Computed values

Calculations on the etch step (*Si)3Si• + SF6(g) → (*Si)3SiF + SF5(g) (the dangling bond taking F from SF6) on F-terminated Si(111) with one F per top-layer Si atom (simulation cell with a 1.15 nm² cross-section parallel to the surface) with transition-state theory on r²SCAN+rVV10 (remark: this method missed its lab check on barriers; semilocal DFT tends to lower or remove radicals' barriers) yield a log10 of the gas-surface reaction rate per open site in s⁻¹ at 1 Torr and 25 °C, gas phase as the initial state of -0.6, a log10 of the gas-surface reaction rate per open site in s⁻¹ at 1 Torr and 250 °C, gas phase as the initial state of 1.2, a log10 of the gas-surface reaction rate per open site in s⁻¹ at 1 Torr and 600 °C, gas phase as the initial state of 2.4, a log10 k (k in s⁻¹) at 25 °C, starting from the adsorbed state of 6.7 and a log10 k (k in s⁻¹) at 250 °C, starting from the adsorbed state of 9.6.
With transition-state theory on ωB97M-V//r²SCAN+rVV10 with a CCSD(T) cluster correction, we obtain for the etch step (*O)3SiF + HF(g) → (*O)2SiF2 + *OH (HF breaking the Si-O back bond, with a neighbouring group of the surface as the proton's relay) on amorphous SiO₂ slab with an areal density of 4.1 OH per nm² (starting geometry around one Si atom: Si-F bond of 1.59 Å, Si-O bonds of 1.60, 1.63 and 1.63 Å, in a cell of 1.45 nm²) (remark: r2SCAN+rVV10 missed its lab check on barriers; one patch of a glass that a learned potential made; one site of one small amorphous model; the reference surface relaxed to a lower form; the surface is metastable, as it has a lower form) a log10 of the gas-surface reaction rate per open site in s⁻¹ at 1 Torr and 25 °C, gas phase as the initial state of -19.3, a log10 of the gas-surface reaction rate per open site in s⁻¹ at 1 Torr and 250 °C, gas phase as the initial state of -10.3, a log10 of the gas-surface reaction rate per open site in s⁻¹ at 1 Torr and 600 °C, gas phase as the initial state of -5.5, a log10 k (k in s⁻¹) at 25 °C, starting from the adsorbed state of -18.3, a log10 k (k in s⁻¹) at 250 °C, starting from the adsorbed state of -5.2 and a log10 k (k in s⁻¹) at 600 °C, starting from the adsorbed state of 1.7.